DFT results

Gd5Sc3O12 (P2_1/c, No. 14)
functional: r2SCAN
heat of formation: -3.73 eV/atom

Cs3KHf2O6 (P2_1/m, No. 11)
functional: r2SCAN
bulk modulus B: 44 GPa